With HSE06, we obtain for Ge on Al's site next to Mg on Al's site in alpha-Al2O3 in R-3c (charge +1, spin 1/2, about C1 symmetry, nucleus: Ge with 6 O at 1.86 to 1.95 Å, part of the defect, 4.0 Å from the atom with the most spin) (remark: HSE06, which gave the structure, may spread the hole too far; the isotropic part lacks core polarization) an isotropic component of the germanium-73 hyperfine tensor of 0.02 MHz and an anisotropic ⁷³Ge hyperfine coupling constant b (A∥ = a + 2b) of -0.03 MHz.
Calculations on an ordered monolayer of the thiol C18H38S (R-SH → RS* + ½ H2, R = octadecyl) on bare (110)-oriented tungsten surface with r2SCAN+rVV10 on rev-vdW-DF2 geometries (remark: this kind of calculation missed its lab check) yield a surface coverage that minimizes the energy per molecule (out of 3.54, 4.04 and 4.72) of 3.54 molecules/nm².
Calculations on a hydroxyl's O at interstitial H (charge +1) in amorphous In-Zn mixed oxide with a molar In-to-Zn ratio of 1:2 with HSE06 ΔSCF on r2SCAN geometries (remark: a learned potential made the glass; without the cell's charged background, about 0.2 eV higher per unit of positive charge; some sites aren't minima in HSE06; some sites include a lasting rearrangement of the glass) yield an average O 1s binding energy shift of 27 sites with respect to the O average in the defect-free film of 1.59 eV, an O 1s core-level binding energy shift relative to the O average in the defect-free film (minimum over 27 sites) of 0.76 eV, a highest O 1s core-level shift among 27 sites, relative to the mean O 1s binding energy of the defect-free film of 2.42 eV, an O 1s ⟨ΔEb⟩ over the 3 sites with bonds to 2 In (zero at the mean O binding energy of the film without defects) of 1.04 eV, a mean core-level binding-energy shift ΔEB of O 1s (6 sites bonded to 2 In and 1 Zn, zero at the O average of the defect-free film) of 1.61 eV and a mean core-level binding-energy shift ΔEB of O 1s (9 sites bonded to 1 In and 2 Zn, zero at the O average of the defect-free film) of 1.75 eV.
Calculations on the reaction BH3(g) → BH2* + H* (dissociative adsorption) at two neighbouring top atoms (bare C and bare C) on otherwise H-terminated diamond (111) surface (surface supercell of 0.88 nm²) with r2SCAN+rVV10 (remark: not checked against measurements; a structure isn't fully relaxed; its electronic state is in doubt) yield an energy of reaction, from isolated reactants to product of -3.77 eV.
With r2SCAN, we obtain for an O atom (bonded to 2 In and 1 Ga; 2.94 Å from the defect) at an O vacancy holding one H (charge +1; as H on metal; the missing O was bonded to 4 In; nearest metals In at 2.1 Å, In at 2.1 Å, In at 2.4 Å, In at 2.5 Å and Ga at 3.4 Å) in amorphous In-Ga mixed oxide with a molar In-to-Ga ratio of 2:1 (remark: such values missed their lab check; a learned potential made the glass) a ¹⁷O C_Q of 4.15 MHz and a quadrupolar asymmetry parameter ηQ of 0.50.
With rev-vdW-DF2, we obtain for HCOO adsorbed on Ru(10-15) precovered with 1.8 (EtCp) per nm² (1.69 nm² cell) a net Bader charge of the adsorbate of -0.65 e, a ΔWF on adsorption of -0.08 eV and an ω_max of the adsorbate (harmonic) of 2927 1/cm.
With r2SCAN-D4/SMD//B3LYP-D4, we obtain for the aqueous oxidation of the Cd-S bond of Cd(OH)(H2O)2-SH (a cluster model of CdS) by Br2 (3 further explicit waters, etchant at 1 mol/L, multistep oxidation) (remark: this method missed its lab check; includes the metal's uptake of water; the metal may hold too few waters) a G(reactant complex) − G(separated reactants) at 25 °C of -6.2 kJ/mol, a Gibbs free energy of Int-1 referenced to reactants at infinite separation, bond whole, no new group besides water on the metal, T = 25 °C of -62.5 kJ/mol, a free energy of the second transition state (Br–Br bond breaking, 2 hydrogen transfers) with respect to the isolated reactants at 25 °C of -58.8 kJ/mol, a ΔG(Int2) relative to separated reactants at 25 °C, with intact bond and no new group except water on the metal following oxidant splitting of -149.7 kJ/mol, a free-energy change at 25 °C on going from the isolated reactants to the third transition state (formation of the Cd-Br bond) of -145.1 kJ/mol and a Gibbs energy of the third intermediate relative to the separated reactants (with the bond whole and a new group other than water on the metal after the oxidant has split, 25 °C) of -167.2 kJ/mol.
Calculations on a Ga atom (with a share of the trapped electrons; neighbours O at 1.89, 1.90 and 1.93 Å; nearest metal Ga at 2.63 Å; 1.65 Å from the defect) at an O vacancy (charge 0; the missing O was bonded to 3 Ga; nearest metals Ga at 1.6 Å, Ga at 1.7 Å, Ga at 2.3 Å, Ga at 3.2 Å and Ga at 3.3 Å) in amorphous Ga-Zn mixed oxide with a molar Ga-to-Zn ratio of 5:1 with r2SCAN (remark: not checked against measurements; a learned potential made the glass; includes a lasting rearrangement of the glass; with the core hole its sign may differ) yield an initial-state chemical shift of the Ga 1s binding energy from its mean in the defect-free film of 0.18 eV and a change in the atom's initial-state Ga 1s binding energy on introducing the defect of -0.02 eV.
With DD-PBE0 on HSE06 geometries, we obtain for Be at the Ga position neighboring Hf at the Ga position in β-gallia (charge +1, spin 1/2, on the Ga site with 4 O at a mean 1.84 Å and the Ga site with 6 O at a mean 2.00 Å, about C1 symmetry, nucleus: Ga with 4 O at 1.83 to 1.88 Å, 3.35 Å from the atom with the most spin) (remark: the isotropic part lacks core polarization) an isotropic hyperfine parameter a(⁶⁹Ga) of -3.04 MHz and a Ga-69 dipolar hyperfine constant A_dip (A∥ = A_iso + 2A_dip) of 0.42 MHz.
With PW6B95-D3(BJ)//ωB97X-D3(BJ), we obtain for the bimolecular gas-phase insertion step GeH2 + TiCl4 → Ti(GeH2Cl)Cl3 (remark: the same calculation in ωB97M-V missed its lab check on transition metals' reaction enthalpies; the bond is only partly broken in the product) a 298 K reaction enthalpy of -98.8 kJ/mol.
Calculations on N on O's site near the interface of amorphous Al2O3 on amorphous InGa3Zn2O8 (6.3 Å into the amorphous InGa3Zn2O8 from interface 1, at a site bonded to 1 Ga + 2 In + 1 Zn) with r2SCAN (remark: one site in one model; a metastable level in HSE06; the glass itself may hold the carrier; includes a wider rearrangement of the stack; a lower state of another sort isn't counted; not converged with the cell's size; an unsure charge correction; the same calculation in HSE06 missed its lab check) yield a defect level (+5/+4) above EV of a-InGa3Zn2O8 of 1.25 eV and a defect level (+4/+3) above EV of a-InGa3Zn2O8 of 1.37 eV.
Calculations on the band of the Si-O stretch of OH bonded to Si (the higher in wavenumber of 2 such; 3 modes per cell) on a-Si2N2O with NH2, OH and NH surface densities of 1.7, 3.4 and 3.4 nm⁻² (simulation cell of 1.2 nm²) with PBEsol (remark: not checked against measurements; one small patch, and a learned potential made the glass; rough, from few k-points) yield an IIR per cell (in-plane, x + y) of 490 km/mol.
Calculations on H diffusion along the coincidence interface of Ru(0001) with two sheets of graphene (matched at 13:16 surface cells, rotated by 13.9°, graphene strained by -1% and -1%) with r2SCAN+rVV10 (remark: the same calculation in r2SCAN missed its lab check; an idealized interface) yield a migration activation energy Em of the H interstitial along [2-1-10] of 1.03 eV and a migration activation energy Em of the H interstitial along [01-10] of 1.03 eV.
With B3LYP-D4/C-PCM with no outer waters, we obtain for aqueous [Zr(H2PO4)2(H2O)6]²⁺ (square antiprismatic, singlet, ligand bound by 2 phosphoryl O, protonated at phosphoryl O ×4; ligand, in any protonation state: phosphate) a highest normal-mode frequency (harmonic) of 3823 1/cm.
With r2SCAN+rVV10//rev-vdW-DF2, we obtain for the reaction Ni(tmeda)Cl2* + H* → Ni(tmeda)Cl* + HCl* on Ni/Si-terminated NiSi(010) (axes b < a < c) (tmeda: tetramethylethylenediamine) (remark: this method puts whole depositions too far uphill) a reaction energy with each species adsorbed separately of 1.01 eV.
Calculations on gaseous TeHI (name: hydridoiodotellurium) with binary-encounter-Bethe (BEB) theory on G0W0 levels//ωB97X-D3(BJ) (remark: not checked against measurements) yield a peak position of the electron-impact ionization cross section of 50 eV.
Calculations on C at the N position neighboring Mg at the B position in boron nitride in F-43m (charge +1, spin 1/2, about C1 symmetry, nucleus: B with 4 N at 1.52 to 1.58 Å, 1.52 Å from the atom with the most spin) with HSE06 (remark: probably depends on the cell's size; in a test radical the isotropic part was over 25% off the all-electron value) yield an isotropic hyperfine parameter a for ¹¹B of -15.9 MHz and an axial part b of the boron-11 hyperfine tensor (where A∥ = a + 2b) of 1.31 MHz.
With r2SCAN, we obtain for an interstitial Ir in p-OSG (SiCOH), CH3/Si = 2/3 (in charge state +1, mean value across supercells) (remark: not checked against measurements; the glass is a bond-switching model; a lower path may be missing; a saddle is unconfirmed) a barrier to diffuse 10 Å from its lowest-energy site of 3.76 eV.
Calculations on diffusion of the pair of substitutional Sn and a vacancy on Cu sites in bulk θ-CuAl2 with RPBE (remark: not checked against measurements; the defect's lowest form includes an antisite, and might come apart; a path might leave an antisite behind) yield an activation barrier for migration of 1.18 eV.
Calculations on Ru at the Si position in zircon-type hafnium orthosilicate with HSE06 (remark: less sure for a partly filled d or f shell; the host's gap may be too narrow) yield an E(+/2+) - E_VBM of 1.32 eV, an E_CBM - E(+/2+) of 5.93 eV, an E(2-/-) - E_VBM of 5.39 eV, an E_CBM - E(2-/-) of 1.85 eV, an E(3-/2-) - E_VBM of 5.64 eV and an E_CBM - E(3-/2-) of 1.60 eV.
With rev-vdW-DF2, we obtain for the band of the skeletal bend at C bonded to Al and O (mixed with the skeletal bend at Al bonded to 9 Al and C; one mode per cell) at the reacting site after the step Ru(dmbd)(CO)3 → Ru(dmbd)(CO)2* + CO* (dmbd = 2,3-dimethylbutadiene) on bare Al(111) (1.1 nm² cell) (remark: such values missed their lab check in r2SCAN+rVV10; the product may have lower forms) a vibrational frequency in the harmonic approximation of 283 1/cm.
With ωB97X-D3(BJ), we obtain for gaseous RhH(EtCp)F a magnitude of the dipole moment of 5.77 D.
Calculations on a single Ti adatom at a close-packed step of Au(100) with PBEsol (remark: the same calculation in r2SCAN+rVV10 missed its lab check on metal adatoms; the adatom is metastable, as it's lower once it enters or rearranges the surface) yield an adsorption energy of the adatom attached to the step from the lower terrace, free-atom reference (negative = bound) of -5.451 eV.
Calculations on one additional H atom incorporated in an amorphous Ru72B28 matrix (single cell, lowest-energy site, Ru neighbors at 1.80, 1.91, 1.98 and 2.07 Å, no ZPE) with PBEsol on rescaled r2SCAN geometries (remark: the same calculation in r2SCAN missed its lab check on diffusion barriers; a learned potential made the glass) yield an absorption energy per atom at the most stable site relative to H2 gas of -0.30 eV.
Calculations on the aqueous cleavage of the Hf-O bond of HfF3-OSi(OH)3 (a cluster model of a silicate of Hf) by F⁻ (3 further explicit waters, etchant at 1 mol/L, a path on which the metal first binds the new group) with ωB97M-V/SMD//B3LYP-D4 (remark: this method missed its lab check; includes the metal's uptake of water; the metal may hold too few waters; forms with a further bridge, which can be much lower, were left out) yield an electronic energy ΔE of the third TS (rupture of the Hf–O bond) measured from the isolated reactants of -151.1 kJ/mol.
With TASK, we obtain for gallium on the silicon site near the interface of a-SiO2 on a-InGaZnO4 (z = 0.3 Å into a-SiO2 (z = 0 at interface 2), bonding neighbors: 4 O) (remark: one site in one model; involves a charge at which the stack's own anions bond to each other; the same calculation in HSE06 missed its lab check) an effective correlation energy U_eff at charge state 0 of 0.77 eV.
With r2SCAN, we obtain for an O atom (bonded to 1 In, 2 Ga and 1 Zn; 2.63 Å from the defect) at interstitial H (charge -1; as H on metal; nearest metals In at 1.7 Å, Ga at 2.6 Å, In at 2.7 Å, Ga at 2.8 Å and Zn at 2.8 Å) in amorphous InGaZnO_x (In/Ga/Zn molar ratio 1/4/1) (remark: such values missed their lab check; a learned potential made the glass; usually not the lowest form at this charge; the sign means little, as η is near 1) a ¹⁷O C_Q of 3.00 MHz and a quadrupolar asymmetry parameter ηQ of 0.99.
With rev-vdW-DF2 on r2SCAN+rVV10 geometries, we obtain for one HCl molecule in amorphous SiO2 of ordinary density, built by bond switching (at one cell's bottleneck, in a ring of 7 Si and 7 O atoms, centred 2.36 Å from the nearest atom of the undisturbed glass, closest contact H to O 1.47 Å) (remark: not checked against measurements; the glass is a bond-switching model) an energy barrier for permeation from the gas phase to the highest saddle point on the most favourable path through the glass of 1.05 eV and a migration barrier from the lowest-energy site to the highest saddle point on the most favorable path through the glass of 1.41 eV.
Calculations on interstitial H diffusion in cobalt disilicide in Fm-3m (at the highest-energy saddle point for 3D diffusion, H coordinated by 2 Co and 2 Si) with r2SCAN yield a shortest hydrogen-cobalt distance of 1.61 Å, a shortest hydrogen-silicon distance of 1.64 Å, a separation of the hydrogen atom from the closest ideal H-neighboring silicon lattice site of 1.36 Å and a site-to-site distance d for the H jump of 1.35 Å.
With HSE06 ΔSCF on r2SCAN+rVV10 geometries, we obtain for a C atom (bonded to 3 H and Si; one of 3 alike) of intact adsorbed SiMe3(OMe) on clean monoclinic ZrO2(-111) surface (adsorbed at a surface density of 0.75 × 10¹⁴ per cm²) (remark: its lab check passed, but had no case like this; at best metastable, as a reacted form is lower) a C 1s core ionization energy (relative to the vacuum level of the surface with no adsorbate, calibrated using one experimental peak) of 290.12 eV.
With r2SCAN+rVV10, we obtain for a surface Y atom (bonded to 5 O, and to S of the adsorbate; 1.4 Å below the adsorbate-free surface's top heavy atom; one of 3 alike) beside reacted EtSH (split into C2H5S (on Y) and H (on O)) on Y2O3(111) (bixbyite, fluorinated, bridging F at 3.1 nm⁻²) (adsorbed at a surface density of 0.52 × 10¹⁴ per cm²) (remark: other products may be lower) a shortest Y-O bond distance of 2.24 Å, a longest Y-O bond distance of 2.35 Å and an Y–S bond length to the adsorbate of 2.95 Å.
Calculations on tungsten carbide in P-6m2 (WC structure, sheared on the (10-11) plane in the [-12-10] direction, all other stresses zero) with r2SCAN yield a ΔV/V0 at shear strain γ = 1.4% of 0.0 %, a ΔV/V0 at shear strain γ = 3.5% of 0.1 %, a ΔV/V0 at shear strain γ = 7% of 0.2 %, a ΔV/V0 at shear strain γ = 10.5% of 0.6 %, a ΔV/V0 at shear strain γ = 14% of 1.0 % and a ΔV/V0 at shear strain γ = 17.5% of 1.7 %.